First-principles data

WO$_3$ glass, Re$_{\mathrm{W}}$ center, mean value for the sites sampled by hybrid DFT (HSE06) (remark: this method failed its lab check; a learned potential made the glass) → effective correlation energy U (charge 0) 0.72 eV
IZO glass (Zn:In = 74:26) by r²SCAN+rVV10 (remark: a learned potential made the glass) → density 6.003 g/cm³, Young's modulus 93.838 GPa, mean coordination of the cations 4.480, mean bond length 2.038 Å, formation energy -1.591 eV/atom
germanium-tellurium-selenium glass (17 at.% Ge, 28 at.% Te and 55 at.% Se) by r²SCAN+rVV10 (remark: a learned potential made the glass) → mean Born charge (Ge) 2.55 e, mean Born charge (Se) -1.13 e, mean Born charge (Te) 0.65 e
Hf$_2$Si$_2$N$_2$O$_5$ glass, H$_{\mathrm{O}}$ center, mean value for the sites sampled by hybrid DFT (HSE06) (remark: this method missed its lab check in oxides; a learned potential made the glass) → vertical level above valence band (charge 0 to +1) 1.82 eV, vertical level below conduction band (charge 0 to +1) 2.57 eV, vertical level above valence band (charge -1 to 0) 1.23 eV, vertical level below conduction band (charge -1 to 0) 3.24 eV
silicon aluminum oxynitride glass (Al/(Si+Al) = 0.06, N/(N+O) = 0.88) by r²SCAN with HSE06's shift (remark: a learned potential made the glass) → calculated Tauc gap 4.717 eV, refractive index at 633 nm 1.969
amorphous TeO2, interstitial H by hybrid DFT (HSE06) (remark: this method missed its lab check; a learned potential made the glass; only 3 of 6 sites gave a value) → standard deviation over sites of the vertical level above valence band (charge -1 to 0) 0.40 eV
amorphous Sb20As10Se53Te17 by r²SCAN+rVV10 (remark: a learned potential made the glass; this method failed its lab check; its conductivities tend to be low) → Allen-Feldman thermal conductivity (600 K) 0.154 W/(m K)
amorphous C90Si10 at 2.062 g/cm³ by r²SCAN+rVV10 (remark: a learned potential made the glass; this method failed its lab check; its conductivities tend to be low) → Allen-Feldman thermal conductivity (600 K) 1.98 W/(m K)
amorphous Hf95Zr5 oxide by r²SCAN with HSE06's shift (remark: a learned potential made the glass) → calculated Tauc gap 5.415 eV, refractive index at 633 nm 2.104
amorphous Sb25As23Ge12Se40 by r²SCAN+rVV10 (remark: a learned potential made the glass) → density 4.984 g/cm³, Young's modulus 21.744 GPa, mean coordination 2.760, mean bond length 2.561 Å, formation energy -0.069 eV/atom
silicon-tellurium-selenium glass (24 at.% Si, 26 at.% Te and 50 at.% Se) by r²SCAN+rVV10 (remark: a learned potential made the glass; this method failed its lab check; its conductivities tend to be low) → Allen-Feldman thermal conductivity (600 K) 0.129 W/(m K)
Hf-Al-Zr-O glass (cation ratio Hf:Al:Zr = 70:22:8) by r²SCAN+rVV10 (remark: a learned potential made the glass; this method failed its lab check; its conductivities tend to be low) → Allen-Feldman thermal conductivity (100 K) 0.375 W/(m K), Allen-Feldman thermal conductivity (150 K) 0.533 W/(m K), Allen-Feldman thermal conductivity (200 K) 0.659 W/(m K), Allen-Feldman thermal conductivity (250 K) 0.752 W/(m K), Allen-Feldman thermal conductivity (400 K) 0.908 W/(m K), Allen-Feldman thermal conductivity (500 K) 0.957 W/(m K)